Computed values

We ran DFT-HSE06 on Sn3InGe11C3 (space group #1) (far pair) and found that its average DOS within approximately ±0.4 eV of the Fermi level is 0.096 states/eV per atom.
When Ag2CuSn (space group #123) is calculated with DFT-HSE06, the average DOS within approximately ±0.4 eV of the Fermi level is 0.262 states/eV per atom.
When an indium-for-tin substitution (6-fold site) in LaRh6Sn4 (space group #187) (12.5% In) is calculated with DFT-r2SCAN, the average DOS within approximately ±0.4 eV of the Fermi level is 0.485 states/eV per atom.
We ran DFT-r2SCAN on Si substituting for Ge (3-fold site) in La2Pt2Ge3 (space group P21/m) (1 in 12) and found that its average DOS within approximately ±0.4 eV of the Fermi level is 0.403 states/eV per atom.
We ran LAK on a titanium-for-vanadium substitution (site 1 of 3) in V5Rh4Pd (space group #123) (20% Ti) and found that its average DOS within approximately ±0.4 eV of the Fermi level is 1.019 states/eV per atom.
We ran DFT-HSE06 on a zinc-for-magnesium substitution (next to 3 Ni and 5 Rh) in Mg4Rh3Ni (space group #166) (1 in 16) and found that its average DOS within approximately ±0.4 eV of the Fermi level is 0.358 states/eV per atom.
When Zr6RuBi2 (space group #157) is calculated with DFT-HSE06, the average DOS within approximately ±0.4 eV of the Fermi level is 0.689 states/eV per atom.
We ran rVV10 on a neutral vacancy on the oxygen sublattice (next to 4 Bi) in BaBi4O6Cl2 (space group #139) (26-atom cell) and found that its average DOS within approximately ±0.4 eV of the Fermi level is 0.237 states/eV per atom.
We ran DFT-PBEsol on neutral ruthenium on the vanadium site (next to 2 Ru and 6 V) in V7Ru (space group #229) (32-atom cell) and found that its average DOS within approximately ±0.4 eV of the Fermi level is 1.180 states/eV per atom.
We ran DFT-HSE06 on Sc2AuAl3 (space group R-3m) and found that its average DOS within approximately ±0.4 eV of the Fermi level is 0.561 states/eV per atom.
When Sn substituting for Bi in Sc4BiS2 (space group P21/m) (1 in 4) is calculated with r2SCAN+SOC, the average DOS within approximately ±0.4 eV of the Fermi level is 0.572 states/eV per atom.
When a neutral vacancy on the aluminum sublattice in Sr3NiAl3Ge2 (space group #157) (27-atom cell) is calculated with rev-vdW-DF2, the average DOS within approximately ±0.4 eV of the Fermi level is 0.513 states/eV per atom.
When Au12Cu3Zn (space group #123) is calculated with optPBE-vdW, the average DOS within approximately ±0.4 eV of the Fermi level is 0.294 states/eV per atom.
We ran DFT-HSE06 on a neutral vacancy on the titanium sublattice in TiSi2NbC4 (space group #156) (32-atom cell) and found that its average DOS within approximately ±0.4 eV of the Fermi level is 0.266 states/eV per atom.
We ran r2SCAN+SOC on a tin-for-arsenic substitution (8-fold site) in Sr2Ag4SbAs3 (space group #21) (1 in 9) and found that its average DOS within approximately ±0.4 eV of the Fermi level is 0.251 states/eV per atom.
When an arsenic-for-tin substitution (site 1 of 4) in Sn2Si3 (space group #8) (1 in 12) is calculated with DFT-PBEsol, the average DOS within approximately ±0.4 eV of the Fermi level is 0.205 states/eV per atom.